DFT results

Formula, Case, Theory, Remark, Transition level above valence band of monoclinic HfO2 (+1/0) [eV], Transition level below conduction band of monoclinic HfO2 (+1/0) [eV], Transition level above valence band of amorphous SiO2 (+1/0) [eV], Transition level below conduction band of amorphous SiO2 (+1/0) [eV], Transition level above valence band of monoclinic HfO2 (0/-1) [eV], Transition level below conduction band of monoclinic HfO2 (0/-1) [eV]
H atom in an interstitial position near the boundary between monoclinic HfO2(001) and amorphous SiO2, "host a-SiO2, depth from interface 2: 0.5 Å, bonded neighbors: 1 O at q = +1, 2 Hf at q = -1", HSE06, "one site in one model; a metastable level; the H stays a proton, with its electrons on the stack's own atoms; this method missed its lab check", 5.01, 0.68, 5.62, 1.85, 3.34, 2.34